## Mo(110) with one threefold-site O atom per two top-layer Mo atoms (2×1 periodicity), surface Mo atom (bonded to O and 10 Mo, and to N of the adsorbate; 1.1 Å below the adsorbate-free surface's top heavy atom; one of 2 alike) beside reacted HfCp(NMe2)3 (split into C9H17HfN2 (on Mo and O) and C2H6N (on Mo)), at a coverage of 0.89/nm²
r2SCAN ΔSCF on r2SCAN+rVV10 geometries results
remark: its lab check passed, but had no case like this; other products may be lower
Fermi-referenced Mo 3d5/2 XPS binding energy calibrated to a single measured peak: 228.19 eV
E_B(Mo 3d5/2) − E_B(substrate Mo 3d5/2): 0.30 eV
initial-state component of the Mo 3d5/2 binding energy shift with respect to the substrate line: 0.38 eV
final-state contribution to the Mo 3d5/2 core-level shift relative to the substrate peak: -0.08 eV

## a free-standing (001) film of 6 cation layers cut from polar orthorhombic (Pca21) HfO2, polar axis c, 1×2 cell, with 2 × (OH⁻ added on the positive face and H⁺ added on the negative face), doped with 1 Ca for Hf and 1 O vacancy per 52 Å² cell, dopants in the outermost cation layer at the polarization's positive face
r2SCAN on r2SCAN+rVV10 geometries results
remark: not checked against measurements
solution energy (taking up rock-salt CaO and giving off monoclinic HfO2): -0.600 eV per Ca

## short-circuited Pt(111)/wurtzite Al0.67Sc0.33N(0001)/Pt(111) capacitor, 8 cation planes thick, ordered alloy with zigzag chains of the rarer cation, fcc Pt strained to fit the film, abrupt single-domain model, with 1/3 N added for each outermost cation at its top interface, polarized away from the top interface
spin-polarized r2SCAN+rVV10 on geometries relaxed without spin results
remark: not checked against measurements; includes any change in the interface's reconstruction
energy change on adding nitrogen to the stoichiometric interface from N2 at 0 K, no correction applied: 0.77 eV per N added

## one F atom filling a single Al vacancy 2.5 Å beneath the Al/Sc-terminated (111) facet of Al3Sc, F moves off-site on relaxation
BEEF-vdW on rescaled rev-vdW-DF2 geometries results
remark: the same calculation in rev-vdW-DF2 missed its lab check on pure metals
reaction energy for substituting F for Al, consuming HF(g) and yielding ½ H2(g) and Al(s): 0.82 eV
segregation energy relative to the equivalent site 4.9 Å below the surface (negative if this site is favored): -0.23 eV